DFT results

Within rVV10, C4H4N8 (P21/c) (P = 2 GPa) (remark: doubtful) is found to have an orientationally averaged effective hole mass (harmonic average) of 2.459 m_e.
YGe2TaO8 (I-4m2) (uniaxial [001] strain of +4.5%, laterally clamped) was studied in HSE03, where its calculated energy gap equals 4.52 eV.
Within PET-OMAD-S+D3(BJ) (machine-learned potential), Mg2Zn3SeSTe3 (C2221) is found to have a bulk modulus B of 53 GPa.
Within r2SCAN meta-GGA, Cd2Zn4STe2Se3 (Cm) (-2% biaxial strain in the (001) plane) is found to have a volume per atom of 25.4 A^3/atom.
CsCl-type MnPd (ε_biax = +2.4% in the (001) plane, all other strains zero) was studied in HSE06 hybrid DFT (remark: not the ground state), where its magnetic moment per atom equals 2.39 μ_B/atom.
Within HSE06 hybrid DFT, Mg4Sn3 (Immm) (+3.6% shear strain between [100] and [010]) is found to have an electronic density of states near the Fermi level (within about 0.2 eV) of 0.322 states/eV per atom, an elastic strain energy of 1.522 meV per atom and a τ_shear of 0.575 GPa.
BiOF (R-3m) (shear strain of +1.5% between the [1-100] and [0001] directions) was studied in PBEsol+D3, where its orientationally averaged effective hole mass (harmonic average) equals 1.524 m_e, its elastic strain energy equals 0.440 meV per atom and its τ_shear equals 0.626 GPa.
B20 CoGe (P213) (+1.5% biaxial strain in the (111) plane) was studied in DFT (PBEsol), where its elastic strain energy equals 5.355 meV per atom and its average in-plane normal stress (+ tensile, − compressive) equals 4.862 GPa.
Within optPBE-vdW, NaAlTe2 (sodium aluminum telluride) (I-42d) (constrained to the AgAlTe2 lattice) is found to have a calculated energy gap of 2.59 eV.
the Y-Au-Pd compound YAuPd4 (F-43m) was studied in HISS (remark: doubtful), where its electronic density of states near the Fermi level (within about 0.2 eV) equals 0.426 states/eV per atom.
CoAg4Cu5 (P3m1) was studied in EAM (force field), where its bulk modulus B equals 116 GPa.
Within PET-MAD-S 1.6 (machine-learned potential), Ga3BNAs3 (Cm) is found to have a min. optical phonon freq. at Γ (imag. as negative) of 68.78 cm-1.
Within SevenNet-0 (machine-learned potential), the Au-Cu-Sn compound Au2CuSn (R3m) is found to have a formation energy from the elements of -0.05 eV per atom.
C6H6N2OSe2 (P21) was studied in AK13 (remark: doubtful), where its orientationally averaged effective hole mass (harmonic average) equals 3.045 m_e.
Within DFT (PBEsol), Ni2InCuSn4 (P-3m1) (on the lattice of Ni2PdCuSn4) is found to have a bulk modulus B of 136 GPa.
MnO (manganese oxide) (Cm) (P = 2 GPa) was studied in N12, where its magnetic moment per atom equals 0.00 μ_B/atom.